| compound | symmetry | system | functional | remark | result | experimental value |
|---|---|---|---|---|---|---|
| Mg$_{4}$P$_{6}$N$_{12}$Te | P6$_{3}$mc | - | first-order quasi-harmonic phonons in HSE06 (with r2SCAN's k-mesh correction) | - | V(300 K) from first-order QHA with HSE06 14.23 Å³/atom; lattice thermal expansion coefficient (1/a)(da/dT) at 300 K using HSE06 2.0 ppm/K; thermal expansion coefficient along the b axis at 300 K (HSE06) 2.0 ppm/K; c-axis CTE (HSE06, 300 K) 0.5 ppm/K; degree of cancellation of the positive part of the thermal expansion by negative-γ phonon modes at 300 K with the HSE06 hybrid functional 37 %; highest linear CTE in any direction at 300 K from HSE06 2.0 ppm/K | - |
| La3Al5O12 | Ia-3d | - | r2SCAN | - | atomic volume 11.9 Å³/atom | - |
| chalcopyrite BeSnAs$_{2}$ | I$\bar{4}$2d | temperature: 600, bands: hse06, carriers: electrons, doping: 19 | perturbation theory (r2SCAN) | - | ε$_{inf}$ specified in the AMSET settings 11.4 | - |
| Li2MgCrRe2B6P12 | Cm | temperature: 300 | r2SCAN | - | κ$_{ph}$ ∥ c (300 K, BTE, r2SCAN) 2.76 W m⁻¹ K⁻¹ | - |
| Mg3As2 | P42/nmc | - | r2SCAN+rVV10 | - | theoretical electronic band gap 1.66 eV | Mg3As2 (cubic, Ia-3): band gap = 2.6 eV |
| Mg2MnTi3O8 | R-3m | double counting: following, bands: pbesol, kelvin: 600 | PBEsol+DMFT at 600 K | with mostly assumed scattering | paramagnetic-state power factor at 600 K from dynamical mean-field theory 15.5 μW/(cm K²); electronic thermal conductivity κ$_{e}$ in the paramagnetic state at 600 K from DMFT 2.5 W m⁻¹ K⁻¹ | - |
| LiTi$_{3}$N$_{4}$ | Pm$\bar{3}$m | - | r2SCAN | - | formation energy from the elements -1.68 eV atom⁻¹ | - |
| KBa3Hf2Nb2O12 | R-3m | - | r2SCAN+rVV10 | - | formation energy from the elements -3.37 eV atom⁻¹ | - |
| Tl$_{2}$AgAl$_{3}$Si$_{3}$O$_{12}$ | P6$_{3}$ | - | r2SCAN | - | formation energy from the elements -2.62 eV atom⁻¹ | - |
| ScNb4C4N | I4/mmm | - | r2SCAN | - | formation energy from the elements -0.93 eV atom⁻¹ | - |
| Nb3Mo2ReAl2 | C2 | - | r2SCAN | - | atomic volume 16.0 Å³/atom | - |
| BeGaB | F$\bar{4}$3m | temperature: 300 | HSE06 | - | largest principal value of the lattice thermal conductivity tensor at 300 K (HSE06, phonon BTE) 19.92 W m⁻¹ K⁻¹; isotropic average of κ$_{l}$ at 300 K in the absence of isotopic disorder (HSE06 Boltzmann transport calculation) 21.22 W m⁻¹ K⁻¹; 4-phonon scattering normalised by total scattering for heat-transporting modes at 300 K (phonon Boltzmann equation, HSE06 hybrid DFT) 10.0 %; phonon mean free path at 50% cumulative lattice thermal conductivity at 300 K (BTE, HSE06) 39.6 nm; lattice thermal conductivity along the a axis at 300 K from the Boltzmann transport equation with HSE06 19.92 W m⁻¹ K⁻¹; lattice thermal conductivity along the b axis at 300 K from the Boltzmann transport equation with HSE06 19.92 W m⁻¹ K⁻¹ | - |
| Mo$_{2}$O$_{4}$(P$_{2}$O$_{7}$) | Pc | - | r2SCAN+U | - | formation energy from the elements -2.11 eV atom⁻¹ | - |
| Ag2SnTeSe2 | Cmc21 | - | r2SCAN with the gap of HSE06, with independent particles | - | film extinction coefficient at 365 nm 1.09; n$_{film}$(365 nm) 3.05 | - |
| RaZrO3 | Pm-3m | - | r2SCAN, of the electrons alone, at long wavelengths | - | optical anisotropy Δn 0.000; refractive index 2.135 | - |
| Li2In3Ge3 | I-4m2 | (100) surface | PBEsol | - | work function 4.34 eV | - |
| Zn2GeSiN4 | P21 | - | r2SCAN | - | electronic contribution to the dielectric constant from r2SCAN 5.11 | - |
| LiCaMgSbTe | P3m1 | - | r2SCAN | - | atomic volume 27.7 Å³/atom | - |
| LiZnInAsP | Pmm2 | - | r2SCAN | - | energy relative to competing phases 64 meV atom⁻¹ | - |
| Pd$_{5}$Au$_{2}$O$_{8}$ | C2/m | - | Meep, on r2SCAN with the gap of HSE06 | - | WGP extinction ratio at 193 nm 37.4 dB; WGP transmission T (λ = 193 nm) 26 % | - |
| molybdenum(VI) oxide | R$\bar{3}$ | - | r2SCAN | - | shear modulus μ 26 GPa; E 63 GPa | - |
| LaCuO2 | P63/mmc | temperature: 300, grain: 1000 | Boltzmann equation in r2SCAN | - | isotropic average of the lattice thermal conductivity tensor at 300 K (Boltzmann transport, r2SCAN meta-GGA) 13.46 W m⁻¹ K⁻¹; lowest principal lattice thermal conductivity at 300 K from the phonon Boltzmann equation with r2SCAN force constants 12.30 W m⁻¹ K⁻¹; κ$_{L}$ anisotropy (max/min) at 300 K from the r²SCAN phonon BTE 1.28; mean ratio of phonon line width to phonon frequency at 300 K (DFT-BTE, r2SCAN) 2.52 %; wave-like tunneling fraction of the lattice thermal conductivity at 300 K from the Boltzmann transport equation with r2SCAN 0.98 %; average lattice thermal conductivity at 300 K for a grain size of 1000 nm (BTE, r2SCAN) 10.78 W m⁻¹ K⁻¹ | - |
| V3B8 | Fmmm | spin-orbit: if heavy | r2SCAN | - | logarithmic average phonon frequency ω$_{log}$ in r2SCAN, including any spin-orbit correction 46.1 meV; defect-free London length λ$_{L}$ calculated with r2SCAN, including the spin-orbit correction if any 58 nm; intrinsic coherence length ξ$_{0}$ (r²SCAN, SOC-corrected where applicable) 1796 nm; λ × mean-squared phonon energy from r2SCAN (SOC correction included, if any) 1100 meV² | - |
| MnAlSi | P4/nmm | - | HSE06 with spin-orbit coupling where it matters, at 300 K | - | HSE06 electron DOS mass 5.61 m₀ | - |